zirconium monotelluride [P6̄m2], Te_Zr + Zr_Te antisite pair, charge: 0 / r2SCAN / energy to exchange two nearby atoms 5.07 eV
wolframite indium orthoniobate, In_Nb + Nb_In antisite pair, charge: 0 / r2SCAN / energy to exchange two nearby atoms 1.29 eV
Y₄C₅ [Pbam], C_Y + Y_C antisite pair, charge: 0 / r2SCAN (remark: ends as another defect, in which an exchanged atom lies far from the site that it was given) / energy to exchange two nearby atoms 7.42 eV
La₆Mg₂₃Sb [Fm3̄m], La_Mg + Mg_La antisite pair, charge: 0 / r2SCAN / energy to exchange two nearby atoms 1.86 eV
PrNi₄B [P6/mmm], B_Ni + Ni_B antisite pair, charge: 0 / r2SCAN / energy to exchange two nearby atoms 1.51 eV
B2 ScAl [Pm-3m], Al and Sc on each other's sites, charge: 0 / r2SCAN / energy to exchange two nearby atoms 1.53 eV
AlB2-type scandium diboride [P6/mmm], B_Sc + Sc_B antisite pair, charge: 0 / r2SCAN (remark: ends as another defect, in which an exchanged atom lies far from the site that it was given) / energy to exchange two nearby atoms 10.91 eV
AuAl [P21/m], Al and Au on each other's sites, charge: 0 / r2SCAN / energy to exchange two nearby atoms 1.37 eV
wolframite-type nickel(II) molybdate, Mo_Ni + Ni_Mo antisite pair, charge: 0 / r2SCAN+U / energy to exchange two nearby atoms 3.59 eV
CeIr₂B₂ [Fddd], B_Ir + Ir_B antisite pair, charge: 0 / r2SCAN / energy to exchange two nearby atoms 2.22 eV
RuIrO4 [Cmmm], Ir and Ru on each other's sites, charge: 0 / r2SCAN / energy to exchange two nearby atoms 0.09 eV
TiRuP [P-62m], Ru and Ti on each other's sites, charge: 0 / r2SCAN / energy to exchange two nearby atoms 1.70 eV